DFT results

| crystal | system | method | result |
|---|---|---|---|
| gaseous As(NH2)3 | name: triaminoarsine | ωB97M-V without VV10//ωB97X-D3(BJ) | μ_tot 0.96 D |
| gaseous [MgF2]2 | - | PBE0-D3(BJ) | molecular dipole 0.03 D; HOMO energy, E_HOMO -9.97 eV; calculated HOMO-LUMO separation 8.09 eV; zero point energy 26.3 kJ mol⁻¹; standard entropy S° at 298 K 354 J/(mol K); harmonic IR peak position of the most intense band 770 cm^-1 |
| an isolated pair of neutral N and Rh atoms | lowest electronic state found, positive if the Rh end is positive | scalar-relativistic r²SCAN | electric dipole moment at an internuclear distance of 0.45 Å 1.36 D; electric dipole moment at an internuclear distance of 0.5 Å -2.62 D; electric dipole moment at an internuclear distance of 0.6 Å -2.39 D; electric dipole moment at an internuclear distance of 0.7 Å -5.21 D; electric dipole moment at an internuclear distance of 0.8 Å -4.94 D; electric dipole moment at an internuclear distance of 0.9 Å -4.40 D |
| gaseous BCl3(OMe2) | name: trichloro(dimethyl ether)boron | ωB97M-V without VV10//ωB97X-D3(BJ) | μ_tot 6.05 D |
| gaseous Ge(OEt)3 | name: triethoxogermanium | ωB97M-V without VV10//ωB97X-D3(BJ) | μ_tot 0.44 D |
| gaseous Rh(CH2CHCH2)(SiH3)2(CO) | - | ωB97X-D3(BJ) | μ_tot 2.95 D |
| gaseous Cr(CO)5(PEt3) | - | PBE0-D3(BJ) | molecular dipole 5.97 D; HOMO energy, E_HOMO -6.46 eV; calculated HOMO-LUMO separation 5.63 eV; zero point energy 645.0 kJ mol⁻¹; standard entropy S° at 298 K 642 J/(mol K); harmonic IR peak position of the most intense band 2047 cm^-1 |
| gaseous BH3(NH2Me) | - | PBE0-D3(BJ) | molecular dipole 5.27 D; HOMO energy, E_HOMO -7.75 eV; calculated HOMO-LUMO separation 7.12 eV; zero point energy 259.7 kJ mol⁻¹; standard entropy S° at 298 K 279 J/(mol K); harmonic IR peak position of the most intense band 2485 cm^-1 |
| isolated system of one neutral lithium atom and one neutral potassium atom | lowest electronic state found, positive if the K end is positive | scalar-relativistic r²SCAN | electric dipole moment at an internuclear distance of 0.6 Å 1.39 D; electric dipole moment at an internuclear distance of 0.7 Å 4.12 D; electric dipole moment at an internuclear distance of 0.8 Å 4.64 D; electric dipole moment at an internuclear distance of 0.9 Å 4.75 D; electric dipole moment at an internuclear distance of 1 Å 4.66 D; electric dipole moment at an internuclear distance of 1.1 Å 4.49 D |
| gaseous [ZnMe(OMe)]2 | - | PBE0-D3(BJ) | molecular dipole 0.12 D; HOMO energy, E_HOMO -7.17 eV; calculated HOMO-LUMO separation 6.69 eV; zero point energy 406.4 kJ mol⁻¹; standard entropy S° at 298 K 536 J/(mol K); harmonic IR peak position of the most intense band 1128 cm^-1 |
| isolated system of one neutral hydrogen atom and one neutral oxygen atom | lowest electronic state found, positive if the O end is positive | scalar-relativistic r²SCAN | electric dipole moment at an internuclear distance of 0.25 Å -0.98 D; electric dipole moment at an internuclear distance of 0.3 Å -1.10 D; electric dipole moment at an internuclear distance of 0.35 Å -1.19 D; electric dipole moment at an internuclear distance of 0.4 Å -1.25 D; electric dipole moment at an internuclear distance of 0.45 Å -1.30 D; electric dipole moment at an internuclear distance of 0.5 Å -1.35 D |
| gaseous [Ga(OtBu)3]2 | - | PBE0-D3(BJ) | molecular dipole 0.01 D; HOMO energy, E_HOMO -7.19 eV; calculated HOMO-LUMO separation 6.86 eV; zero point energy 1990.2 kJ mol⁻¹; standard entropy S° at 298 K 1019 J/(mol K); harmonic IR peak position of the most intense band 3132 cm^-1 |
| gaseous (CH2SiH3)2 | name: 1,4-disilabutane | ωB97M-V without VV10//ωB97X-D3(BJ) | μ_tot 0.00 D; orientationally averaged static electronic polarizability 12.4 Å^3 |
| gaseous CH3CH(CH3)NC(CH3)NC(CH3)CH3 | - | PBE0-D3(BJ) | magnitude of the electric dipole moment, μ 3.21 D; HOMO eigenvalue -6.60 eV; calculated HOMO/LUMO gap, ΔE(H-L) 6.23 eV; zero-point vibration energy 604.9 kJ mol⁻¹; standard entropy S° at 298 K 463 J/(mol K) |
| an isolated pair of neutral Ti and Tc atoms | lowest electronic state found, positive if the Tc end is positive | scalar-relativistic r²SCAN | electric dipole moment at an internuclear distance of 1.2 Å -3.05 D; electric dipole moment at an internuclear distance of 1.3 Å -2.69 D; electric dipole moment at an internuclear distance of 1.4 Å -2.13 D; electric dipole moment at an internuclear distance of 1.5 Å -1.62 D; electric dipole moment at an internuclear distance of 1.6 Å -1.26 D; electric dipole moment at an internuclear distance of 1.8 Å -1.01 D |
| gaseous Ti(MeCp)(OiPr)3 | - | PBE0-D3(BJ) | molecular dipole 0.94 D; HOMO energy, E_HOMO -6.68 eV; calculated HOMO-LUMO separation 6.08 eV; zero point energy 1068.1 kJ mol⁻¹; standard entropy S° at 298 K 693 J/(mol K); harmonic IR peak position of the most intense band 1193 cm^-1 |
| gaseous SnCp | name: (cyclopentadienyl)tin | ωB97M-V without VV10//ωB97X-D3(BJ) | μ_tot 0.39 D |
| isolated system of one neutral selenium atom and one neutral tantalum atom | lowest electronic state found, positive if the Ta end is positive | scalar-relativistic r²SCAN | electric dipole moment at an internuclear distance of 0.8 Å -1.15 D; electric dipole moment at an internuclear distance of 0.9 Å -0.91 D; electric dipole moment at an internuclear distance of 1 Å -0.66 D; electric dipole moment at an internuclear distance of 1.1 Å -1.51 D; electric dipole moment at an internuclear distance of 1.2 Å -1.97 D; electric dipole moment at an internuclear distance of 1.3 Å -1.33 D |
| gaseous RuH(cyclo[CHCHCHCHN]) | - | ωB97X-D3(BJ) | μ_tot 0.39 D |
| an isolated pair of neutral Si and Se atoms | lowest electronic state found, positive if the Se end is positive | scalar-relativistic r²SCAN | electric dipole moment at an internuclear distance of 0.2 Å -0.23 D; electric dipole moment at an internuclear distance of 0.25 Å -0.25 D; electric dipole moment at an internuclear distance of 0.3 Å -1.11 D; electric dipole moment at an internuclear distance of 0.35 Å -0.84 D; electric dipole moment at an internuclear distance of 0.4 Å -1.15 D; electric dipole moment at an internuclear distance of 0.45 Å -1.06 D |
| isolated system of one neutral silver atom and one neutral osmium atom | lowest electronic state found, positive if the Os end is positive | scalar-relativistic r²SCAN | electric dipole moment at an internuclear distance of 1.5 Å 0.21 D; electric dipole moment at an internuclear distance of 1.6 Å -0.05 D; electric dipole moment at an internuclear distance of 1.8 Å 0.00 D; electric dipole moment at an internuclear distance of 2 Å -0.57 D; electric dipole moment at an internuclear distance of 2.2 Å -0.95 D; electric dipole moment at an internuclear distance of 2.4 Å -1.24 D |
| an isolated pair of neutral Ti and Os atoms | lowest electronic state found, positive if the Os end is positive | scalar-relativistic r²SCAN | electric dipole moment at an internuclear distance of 0.3 Å -0.24 D; electric dipole moment at an internuclear distance of 0.35 Å 0.88 D; electric dipole moment at an internuclear distance of 0.4 Å 0.65 D; electric dipole moment at an internuclear distance of 0.45 Å -2.41 D; electric dipole moment at an internuclear distance of 0.5 Å -0.86 D; electric dipole moment at an internuclear distance of 0.6 Å -0.50 D |
| gaseous P(CF3) | name: (trifluoromethyl)phosphorus | ωB97M-V without VV10//ωB97X-D3(BJ) | μ_tot 1.59 D |
| gaseous MgEt2 | - | PBE0-D3(BJ) | molecular dipole 0.41 D; HOMO energy, E_HOMO -5.89 eV; calculated HOMO-LUMO separation 5.23 eV; zero point energy 333.1 kJ mol⁻¹; standard entropy S° at 298 K 377 J/(mol K); harmonic IR peak position of the most intense band 3009 cm^-1 |
| gaseous WFCl3 | name: trichlorofluorotungsten | ωB97M-V without VV10//ωB97X-D3(BJ) | μ_tot 0.31 D |
| isolated system of one neutral oxygen atom and one neutral yttrium atom | lowest electronic state found, positive if the Y end is positive | scalar-relativistic r²SCAN | electric dipole moment at an internuclear distance of 0.45 Å 0.70 D; electric dipole moment at an internuclear distance of 0.5 Å 0.74 D; electric dipole moment at an internuclear distance of 0.6 Å 0.46 D; electric dipole moment at an internuclear distance of 0.7 Å 1.19 D; electric dipole moment at an internuclear distance of 0.8 Å 0.49 D; electric dipole moment at an internuclear distance of 0.9 Å -4.26 D |
| gaseous B(CH3)3 | - | ωB97X-D3(BJ) | μ_tot 0.02 D |
| gaseous TiCp2(NEtMe)2 | - | PBE0-D3(BJ) | molecular dipole 0.24 D; HOMO energy, E_HOMO -5.12 eV; calculated HOMO-LUMO separation 4.04 eV; zero point energy 1030.2 kJ mol⁻¹; standard entropy S° at 298 K 594 J/(mol K); harmonic IR peak position of the most intense band 823 cm^-1 |
| gaseous NbCl5(thf) | thf: tetrahydrofuran | PBE0-D3(BJ) | molecular dipole 5.81 D; HOMO energy, E_HOMO -8.31 eV; calculated HOMO-LUMO separation 4.56 eV; zero point energy 332.0 kJ mol⁻¹; standard entropy S° at 298 K 517 J/(mol K); harmonic IR peak position of the most intense band 383 cm^-1 |
| gaseous In(CF3)2 | name: bis(trifluoromethyl)indium | ωB97M-V without VV10//ωB97X-D3(BJ) | μ_tot 2.96 D |
| gaseous Ni(acac) | name: (acetylacetonato)nickel | ωB97M-V without VV10//ωB97X-D3(BJ) | μ_tot 0.50 D |
| an isolated pair of neutral Mg and Co atoms | lowest electronic state found, positive if the Co end is positive | scalar-relativistic r²SCAN | electric dipole moment at an internuclear distance of 0.45 Å 1.03 D; electric dipole moment at an internuclear distance of 0.5 Å 0.75 D; electric dipole moment at an internuclear distance of 0.6 Å 0.53 D; electric dipole moment at an internuclear distance of 0.7 Å 1.16 D; electric dipole moment at an internuclear distance of 0.8 Å 2.33 D; electric dipole moment at an internuclear distance of 0.9 Å 3.07 D |